First-principles data

At the r2SCAN+rVV10 level, a parallel bilayer of MoSe2 midway between AbA BcB and AbA CaC stacking (at +1% biaxial strain, sites lettered from the bottom, anions in capitals) (remark: not checked against measurements) shows a total energy referenced to the AbA BcB-stacked structure of 15.85 meV per unit cell and an interlayer distance between facing atomic planes of 3.348 Å. At the HSE06-D3(BJ) on r2SCAN+rVV10 geometries level, a bilayer of MoSSe (Se-Mo-S from the bottom) on MoSe2 in AbA AbA stacking (site letters run upward, cations lowercase and anions uppercase, layers constrained to equal in-plane lattice constants) (remark: not checked against measurements; sensitive to the layer spacing, which this method didn't relax) shows a total energy referenced to the AbA BcB-stacked structure of 128.35 meV per unit cell. At the r2SCAN+rVV10 level, a parallel bilayer of MoS2 with its upper layer shifted 1/6 of the cell's long diagonal from AbA AbA stacking (at -2% biaxial strain, sites lettered from the bottom, anions in capitals, AbA BcB is at 1/3) (remark: not checked against measurements) shows a total energy referenced to the AbA BcB-stacked structure of 39.75 meV per unit cell, an interlayer distance between facing atomic planes of 3.467 Å and an electrostatic potential offset between vacuum plateaus (top minus bottom) of -7.8 mV. According to r2SCAN+rVV10, a parallel bilayer of H-MoTe2 midway between AbA BcB and AbA CaC stacking (anion sites in capitals, lowest plane first, at a biaxial strain of +2%) (remark: not checked against measurements) has a total energy referenced to the AbA BcB-stacked structure of 20.56 meV per unit cell and an interlayer distance between facing atomic planes of 3.663 Å. At the rev-vdW-DF2 level, a bilayer of WSSe (S-W-Se from the bottom) on WSSe (Se-W-S from the bottom) midway between AbA BcB and AbA CaC stacking (sites lettered from the bottom, anions in capitals) (remark: not checked against measurements; sensitive to the choice of valence shells) shows a total energy referenced to the AbA BcB-stacked structure of 16.81 meV per unit cell and an interlayer distance between facing atomic planes of 3.123 Å. At the HSE06-D3(BJ) on r2SCAN+rVV10 geometries level, a parallel bilayer of H-WTe2 on H-MoTe2 midway between AbA BcB and AbA CaC stacking (sites lettered from the bottom, anions in capitals, strained to a common lattice) (remark: not checked against measurements; sensitive to the layer spacing, which this method didn't relax) shows a total energy referenced to the AbA BcB-stacked structure of 39.70 meV per unit cell. At the r2SCAN+rVV10 level, a bilayer of WSSe (Se-W-S from the bottom) on MoSSe (S-Mo-Se from the bottom) with its upper layer shifted 7/12 of the cell's long diagonal from AbA AbA stacking (sites lettered from the bottom, anions in capitals, strained to a common lattice, AbA BcB is at 1/3) (remark: not checked against measurements) shows a total energy referenced to the AbA BcB-stacked structure of 6.64 meV per unit cell, an interlayer distance between facing atomic planes of 3.376 Å and an electrostatic potential offset between vacuum plateaus (top minus bottom) of 76.0 mV. At the rev-vdW-DF2 level, a parallel bilayer of WS2 in AbA AbA stacking (at -4% biaxial strain, sites lettered from the bottom, anions in capitals) (remark: not checked against measurements; sensitive to the choice of valence shells) shows a total energy referenced to the AbA BcB-stacked structure of 58.86 meV per unit cell and an interlayer distance between facing atomic planes of 3.639 Å. According to rev-vdW-DF2, a bilayer of WSSe (Se-W-S from the bottom) on MoSe2 in AbA AbA stacking (sites lettered from the bottom, anions in capitals, strained to a common lattice) (remark: not checked against measurements; sensitive to the choice of valence shells) has a total energy referenced to the AbA BcB-stacked structure of 69.40 meV per unit cell and an interlayer distance between facing atomic planes of 3.796 Å. According to r2SCAN+rVV10, a bilayer of MoSSe (S-Mo-Se from the bottom) with its upper layer shifted 5/6 of the cell's long diagonal from AbA AbA stacking (sites lettered from the bottom, anions in capitals, AbA BcB is at 1/3) (remark: not checked against measurements) has a total energy referenced to the AbA BcB-stacked structure of 47.33 meV per unit cell, an interlayer distance between facing atomic planes of 3.532 Å and an electrostatic potential offset between vacuum plateaus (top minus bottom) of 1418.0 mV. At the optB86b-vdW level, a parallel bilayer of WSe2 midway between AbA BcB and AbA CaC stacking (at -1% biaxial strain, sites lettered from the bottom, anions in capitals) (remark: not checked against measurements; sensitive to the choice of valence shells) shows a total energy referenced to the AbA BcB-stacked structure of 15.10 meV per unit cell and an interlayer distance between facing atomic planes of 3.327 Å. At the optB86b-vdW level, a bilayer of WSSe (Se-W-S from the bottom) on WSe2 in AbA AbA stacking (site letters run upward, cations lowercase and anions uppercase, layers constrained to equal in-plane lattice constants) (remark: not checked against measurements; sensitive to the choice of valence shells) shows a total energy referenced to the AbA BcB-stacked structure of 67.13 meV per unit cell and an interlayer distance between facing atomic planes of 3.806 Å. According to optB86b-vdW, a bilayer of H-WSTe (Te-W-S from the bottom) on MoSe2 midway between AbA BcB and AbA CaC stacking (site letters run upward, cations lowercase and anions uppercase, layers constrained to equal in-plane lattice constants) (remark: not checked against measurements; sensitive to the choice of valence shells) has a total energy referenced to the AbA BcB-stacked structure of 11.25 meV per unit cell and an interlayer distance between facing atomic planes of 3.485 Å. At the HSE06-D3(BJ) on r2SCAN+rVV10 geometries level, a parallel bilayer of WS2 on MoS2 midway between AbA BcB and AbA CaC stacking (site letters run upward, cations lowercase and anions uppercase, layers constrained to equal in-plane lattice constants) (remark: not checked against measurements; sensitive to the layer spacing, which this method didn't relax) shows a total energy referenced to the AbA BcB-stacked structure of 24.26 meV per unit cell. At the optB86b-vdW level, a bilayer of H-MoSTe (S-Mo-Te from the bottom) on MoSe2 midway between AbA BcB and AbA CaC stacking (site letters run upward, cations lowercase and anions uppercase, layers constrained to equal in-plane lattice constants) (remark: not checked against measurements; sensitive to the choice of valence shells) shows a total energy referenced to the AbA BcB-stacked structure of 22.45 meV per unit cell and an interlayer distance between facing atomic planes of 3.159 Å.